DFT results

isolated slab with 10 metal-atom layers built from bulk P21/c HfO₂ in the (111) orientation, bare surfaces
functional: one-shot HSE06 on r²SCAN+rVV10 orbitals and geometries
remark: not checked against measurements
γ_surf (mean of both faces): 1.35 J/m²
energy measured from that of the bulk P21/c monoclinic structure: 204.7 meV per cation

unsupported (110) nanosheet comprising 6 cationic layers of t-Hf₀.₅Zr₀.₅O₂ (P42/nmc), Miller indices referred to a 3.6 × 3.6 × 5.2 Å cell, alternating Hf and Zr planes, 1 HF adsorbed per 26 Å² cell on each surface
functional: r²SCAN on r²SCAN+rVV10 geometries
remark: not checked against measurements; it may have no barrier to the lower form; only metastable
γ_surf (mean of both faces, relative to the crystal and free HF at 0 K): 0.46 J/m²
formation energy relative to monoclinic P21/c bulk and gas-phase HF at 0 K: 238.5 meV per cation
average adsorption energy E_ads per HF molecule, referenced to the clean slab (negative if favourable): -2.396 eV

free-standing (10-10) film of 3 cation layers cut from hexagonal (P-3m1) La2O3, indices based on a 3.9 × 3.9 × 6.1 Å unit cell, bare surfaces
functional: r²SCAN+rVV10
remark: not checked against measurements
γ_surf (mean of both faces): 1.67 J/m²
energy relative to the bulk hexagonal (P-3m1) phase: 827.3 meV per cation
absolute difference in E_vac between the top and bottom surfaces: 0.01 eV

isolated slab with 6 metal-atom layers built from bulk P21/c ZrO₂ in the (001) orientation, 1 HF adsorbed on each surface per 27 Å² cell
functional: one-shot HSE06 on r²SCAN+rVV10 orbitals and geometries
remark: not checked against measurements
γ_surf (mean of both faces, relative to the crystal and free HF at 0 K): 0.11 J/m²
formation energy relative to monoclinic P21/c bulk and gas-phase HF at 0 K: 31.4 meV per cation
average adsorption energy E_ads per HF molecule, referenced to the clean slab (negative if favourable): -2.285 eV